Calculated properties

When C6H8MnO4S2 [No. 18] is calculated with r2SCAN+rVV10, the B/G is 1.86, the longitudinal sound velocity is 4.47 km s⁻¹, the vt is 2.50 km s⁻¹, the vm is 2.79 km s⁻¹, the Debye temperature (ΘD) is 386 K and the lower limit of lattice thermal conductivity is 1.1 W m-1 K-1.
We ran r2SCAN+U+rVV10 on Cl17 P1 W6 [No. 5] and found that its largest magnetic moment from the spin density integrated over an atomic sphere is 1.52 μ_B.
When N1 Sc1 Zr1 [No. 156] is calculated with r2SCAN, the B0 is 122 GPa.
When SnNbO4 [Cm] is calculated with r2SCAN, the C11 is 245 GPa, the C12 is 146 GPa, the C13 is 81.8 GPa, the C22 is 278 GPa, the C23 is 82.9 GPa and the C33 is 284 GPa.
We ran r2SCAN on BaSrAg2Te2F2 [P4mm] and found that its calculated spin-orbit-corrected direct band-gap energy is 1.72 eV.
When Ag1 Al3 La2 [No. 69] is calculated with r2SCAN, the calculated Eg is 0.00 eV.
When Zr2Ni2Pd [P4/mbm] is calculated with r2SCAN, the avg. Im ε_inter for λ from 800 to 2500 nm is 43.
When Li4ScOsO6 [C2] is calculated with r2SCAN, the shear modulus is 61.1 GPa, the Young's modulus (Y) is 152 GPa, the Poisson's ratio is 0.25, the mass density is 5.29 g/cm3, the bulk modulus −V(∂P/∂V) is 99.7 GPa and the A^U is 1.3.